crystal	space group	case	theory	remark	result
orthorhombic Hf0.5Zr0.5O2 between W(001) electrodes	-	Hf atom (bonded to 1 H at 2.04 Å and 6 O at 2.06 to 2.26 Å; bonded to the added H; 2.9 Å into the orthorhombic Hf0.5Zr0.5O2 from the electrode's outer plane that the polarization points towards) at interstitial H (1.4 Å outside the electrode's outer plane that the polarization points towards) in a stack	PBEsol ΔSCF on r2SCAN geometries	atoms' shifts narrowly missed their lab check; one small model of the interface; without the defect, a final state screened by an electron from the metal, up to 1 eV under the poorly screened one; a final state screened by an electron from the metal, up to 1 eV under the poorly screened one; the frozen core made Hf's shifts 21% too large in test molecules	Hf 4f chemical shift relative to the same atom in the absence of the defect 0.08 eV; initial-state Hf 4f binding energy shift relative to the same atom in the defect-free structure 0.08 eV; final-state contribution to the Hf 4f core-level shift relative to the same atom without the defect 0.00 eV
monoclinic HfO2(001) on amorphous SiO2	-	Hf atom (bonded to 7 O at 2.06 to 2.25 Å; 2.7 Å from the defect's centre; 4.1 Å into the monoclinic HfO2 from the interface) at interstitial H (charge +1; 5.6 Å into the monoclinic HfO2 from the interface) in a stack	r2SCAN ΔSCF on HSE06 geometries	atoms' shifts narrowly missed their lab check; one small model of the interface; the frozen core made Hf's shifts 21% too large in test molecules	Hf 4f core-level shift (CLS) referenced to the mean binding energy within the m-HfO2 in the absence of the defect 0.43 eV
hexagonal La2O3	-	Hf substitutional on La adjacent to a N substitutional on O (Hf(La)–N(O)), charge -2, on the O site with 4 La at 2.37 to 2.45 Å, atom: Hf with 1 N at 2.02 Å and 4 O at 2.07 to 2.23 Å, part of the defect	HSE06 ΔSCF on r2SCAN geometries	such values missed their lab check, which had only other elements; the frozen core may make Hf's shifts 10 to 20% too large	Hf 4f XPS chemical shift vs. Hf on the La site (q = +1) -1.43 eV
HfO2-covered GaN(0001)	-	Hf atom (bonded to 7 O at 1.96 to 2.69 Å; 2.3 Å from the defect's centre; 2.0 Å into the amorphous HfO2 from the interface at the Ga face (0001) of GaN) at an O vacancy (charge +2; 2.5 Å into the amorphous HfO2 from the interface at the Ga face (0001) of GaN) in a stack	PBEsol ΔSCF on HSE06 geometries	atoms' shifts narrowly missed their lab check; one small model of the interface; the frozen core made Hf's shifts 21% too large in test molecules	Hf 4f chemical shift relative to the same atom in the absence of the defect 0.75 eV; initial-state Hf 4f binding energy shift relative to the same atom in the defect-free structure 0.80 eV; final-state contribution to the Hf 4f core-level shift relative to the same atom without the defect -0.05 eV
ordered Hf0.5Zr0.5O2	Pc, No. 7	N substitutional on O adjacent to a Sr substitutional on Hf (N(O)–Sr(Hf)), polar orthorhombic phase, Hf and Zr in alternate (001) planes, charge -1, on the O site with 2 Hf at 2.12 to 2.24 Å and 2 Zr at 2.15 to 2.26 Å, atom: Hf with 6 O at 2.00 to 2.25 Å and 1 N at 2.12 Å, 2.1 Å from the defect	HSE06 ΔSCF on r2SCAN geometries	such values missed their lab check, which had only other elements; the frozen core may make Hf's shifts 10 to 20% too large	change in hafnium 4f binding energy from its perfect-crystal value -0.49 eV
a-HfO2/a-InGaZn4O7 stack	-	added Hf atom (bonded to 6 O at 2.02 to 2.17 Å; 2.0 Å into the amorphous InGaZn4O7 from the interface) at Hf on Zn's site with added H (charge +3; 3.5 Å into the amorphous InGaZn4O7 from the interface) in a stack	PBEsol ΔSCF on HSE06 geometries	atoms' shifts narrowly missed their lab check; one small model of the interface; includes a wider rearrangement of the stack; the frozen core made Hf's shifts 21% too large in test molecules; includes this model's interface dipole	Hf 4f binding energy shift relative to the average inside the defect-free amorphous HfO2 0.21 eV; Hf 4f ΔBE (initial-state part, ref. mean BE inside a-HfO2 without the defect) 0.24 eV; final-state term in ΔEB(Hf 4f), taking the interior mean of the defect-free amorphous HfO2 as zero -0.03 eV
m-ZrO2	-	Hf substitutional on Zr adjacent to a Hf substitutional on Zr (Hf(Zr)–Hf(Zr)), charge 0, atom: Hf with 7 O at 2.04 to 2.25 Å, part of the defect	r2SCAN ΔSCF	such values missed their lab check, which had only other elements; the frozen core may make Hf's shifts 10 to 20% too large	Hf 4f XPS chemical shift vs. Hf on the Zr site (q = 0) 0.00 eV; Hf 4f BE shift due to initial-state effects, relative to the Hf-on-Zr defect at q = 0 0.00 eV; final-state screening term in ΔEB(Hf 4f) relative to Hf_Zr(q = 0) 0.00 eV
non-crystalline HfO2 on top of a single WS2 monolayer	-	Hf atom (bonded to 5 O at 1.94 to 2.56 Å and 1 S at 2.93 Å; 2.0 Å from the defect's centre; 1.4 Å into the amorphous HfO2 from the interface) at an O dangling bond (backed by two Hf) (charge -1; 1.2 Å into the amorphous HfO2 from the interface) in a stack	HSE06 ΔSCF on HSE06+D3(BJ) geometries	atoms' shifts narrowly missed their lab check; one small model of the interface; the frozen core made Hf's shifts 21% too large in test molecules	Hf 4f binding energy shift relative to the average inside the defect-free amorphous HfO2 -0.86 eV